Simulation summary

slab model of the monoclinic HfO2 (-111) surface (P21/c, free-standing, 5 cation layers), with 4 × (O replaced by 2 F) on each face per 44 Å² cell by r²SCAN+rVV10 (remark: not checked against measurements) => ionization energy shift with respect to the bare film (referenced to the bulk band edge, average of both faces) 2.39 eV
isolated slab with 8 metal-atom layers built from bulk ferroelectric Pca21 ZrO2 in the (101) orientation, polar axis c, with 1 × (OH⁻ added on the positive face and H⁺ added on the negative face) per 37 Å² cell by r²SCAN+rVV10 (remark: not checked against measurements; the bare film is only metastable; sensitive to the arrangement of H) => ionization energy shift with respect to the bare film (referenced to the bulk band edge, average of both faces) -0.58 eV
isolated slab with 5 metal-atom layers built from bulk non-polar Pbcn Hf0.5Zr0.5O2 in the (111) orientation, indexed on a 4.9 × 5.7 × 5.2 Å cell, Hf and Zr in alternate planes, with 4 H2O taken up on each face per 48 Å² cell by r²SCAN+rVV10 (remark: not checked against measurements; the bare film is only metastable; some molecules are loosely bound and turn easily; sensitive to the arrangement of H) => ionization energy shift with respect to the bare film (referenced to the bulk band edge, average of both faces) -0.72 eV